First-principles data

With r2SCAN+U, we obtain for Mn$_{3}$NbP$_{6}$O$_{24}$ (R3, #146) a DOS(E$_{F}$) of 0.36 per eV per atom.
With r²SCAN, we obtain for MnCr$_{5}$ (C2/m, #12) a maximum ρλ over the transport axes of 25.9 ×10⁻¹⁶ Ω m².